Task: estimate the transition-state theory on r2SCAN+rVV10 result for the reaction W-O + H2 → W-H + H-O of one molecule with one W-O bond in amorphous WO3 network (for one representative 1.83 Å W–O bond, attacked W coordinated by 6 O, leaving O by 2 W, W–O–W angle 112°) (remark: not checked against measurements; a learned potential made the glass; its cells are open ones, with large voids; may be several orders of magnitude too high; the search is unsure in glasses with a metal; reducing the cations instead may be far more favourable; the attacked bond doesn't fully break; no tunnelling or back reaction).
Answer: log₁₀ k (k in s⁻¹, from the reactant complex, 25 °C) -20.1 and reaction rate per bond at 25 °C in equilibrium with a gas reservoir at 1 bar (log10 of the value in s⁻¹) -22.3

Q: What does transition-state theory on r2SCAN+rVV10 give for the reaction Hf-O + NH3 → Hf-NH2 + H-O of one molecule with one Hf-O bond in amorphous Hf2Si2O5N2 network (at one 1.89 Å bond picked as typical, with the attacked Hf bonded to 3 O and 2 N, and the leaving O to 1 Si and 1 Hf at an angle of 157° to the bond) (remark: not checked against measurements; a learned potential made the glass; may be several orders of magnitude too high; the search is unsure in glasses with a metal; the attacked bond doesn't fully break; no tunnelling or back reaction)?
A: The log₁₀ k (k in s⁻¹, from the reactant complex, 25 °C) is -28.1 and the reaction rate per bond at 25 °C in equilibrium with a gas reservoir at 1 bar (log10 of the value in s⁻¹) is -28.1.

Q: What does transition-state theory on ωB97M-V//PBE0-D3(BJ) with Lindemann falloff give for the gas-phase reaction Zn(C2H5)2 → ZnH(C2H5) + C2H4 (remark: this method missed its lab check on main-group rates)?
A: The log₁₀ of the unimolecular rate constant k_uni (s⁻¹) at 300 °C in 100 Pa of N2 is -4.8.

Task: estimate the BEEF-vdW + harmonic transition-state theory on rescaled rev-vdW-DF2 geometries and vibrations result for outward migration of atomic sulfur at the silicon-terminated (011) surface of PtSi (axis convention b < a < c, θ(S) = 1.3 nm⁻², hop from the preferred site 0–2.37 Å deep to the preferred adsorption site) (remark: not checked against measurements; a host atom moved far off its site; metastable, as a structure with a displaced host atom lies lower; the saddle leads to a state with a displaced host atom).
Answer: rate constant at 200 °C expressed as log₁₀(k/s⁻¹) 12.5, rate constant at 300 °C expressed as log₁₀(k/s⁻¹) 12.6 and rate constant at 400 °C expressed as log₁₀(k/s⁻¹) 12.7

Q: What does transition-state theory on r2SCAN+rVV10 give for the reaction Si-C + H2 → Si-H + H-C of one molecule with one Si-C bond in hydrogenated amorphous silicon carbonitride (SiCN:H) with 21% H (modelled as Si46N32C26H28) (at one 2.03 Å bond picked for a low transition state, with the attacked Si bonded to 2 N and 2 C, and the leaving C to 4 Si at angles of 112°, 121° and 131° to the bond) (remark: not checked against measurements; the glass is a bond-switching model; other bonds change too; this glass's gap and easiest reactions may be those of defects; no tunnelling or back reaction)?
A: The log₁₀ k (k in s⁻¹, from the reactant complex, 400 °C) is 2.1, the reaction rate per bond at 400 °C in equilibrium with a gas reservoir at 1 bar (log10 of the value in s⁻¹) is -4.3, the log₁₀ k (k in s⁻¹, from the reactant complex, 900 °C) is 6.1 and the reaction rate per bond at 900 °C in equilibrium with a gas reservoir at 1 bar (log10 of the value in s⁻¹) is 0.3.

Task: estimate the transition-state theory on r2SCAN+rVV10 result for the reaction Hf-O + NH3 → Hf-NH2 + H-O of one molecule with one Hf-O bond in amorphous HfAl2O5 network (one representative bond of length 2 Å between the attacked Hf (bound to 7 O) and the departing O (bound to 1 Al and 2 Hf, at 103° and 121° to the bond)) (remark: not checked against measurements; a learned potential made the glass; other bonds change too; the search is unsure in glasses with a metal; the attacked bond doesn't fully break; no tunnelling or back reaction).
Answer: log₁₀ k (k in s⁻¹, from the reactant complex, 400 °C) 0.8, reaction rate per bond at 400 °C in equilibrium with a gas reservoir at 1 bar (log10 of the value in s⁻¹) -13.9, log₁₀ k (k in s⁻¹, from the reactant complex, 900 °C) 6.0 and reaction rate per bond at 900 °C in equilibrium with a gas reservoir at 1 bar (log10 of the value in s⁻¹) -6.1

Task: estimate the transition-state theory on r2SCAN+rVV10 result for the reaction Al-O + H2O → Al-OH + H-O of one molecule with one Al-O bond in amorphous LaAlO3 network (for cleavage of an individual 1.71 Å Al–O bond chosen for a low-lying transition state, target Al bearing 4 O, departing O shared by 1 Al and 2 La at 128° and 130° to that bond) (remark: not checked against measurements; a learned potential made the glass; other bonds change too; may be several orders of magnitude too high; the search is unsure in glasses with a metal; includes the molecule's move from another atom, where it may react more easily; rough, as the saddle's unstable mode wasn't resolved; the attacked bond doesn't fully break; no tunnelling or back reaction).
Answer: log₁₀ k (k in s⁻¹, from the reactant complex, 25 °C) 8.2

Q: What does BEEF-vdW + harmonic transition-state theory on rescaled rev-vdW-DF2 geometries and vibrations give for outward diffusion of O at the Ni/Si-terminated NiSi(010) surface (axes b < a < c, 1.7 O atoms/nm², from its most stable site 2.15 to 4.3 Å deep to that up to 2.15 Å deep) (remark: not checked against measurements; metastable, as a structure with a displaced host atom lies lower; rough, as the saddle is mainly a motion of other atoms; the saddle leads to a state with a displaced host atom)?
A: The rate constant at 200 °C expressed as log₁₀(k/s⁻¹) is 11.8, the rate constant at 300 °C expressed as log₁₀(k/s⁻¹) is 12.0 and the rate constant at 400 °C expressed as log₁₀(k/s⁻¹) is 12.2.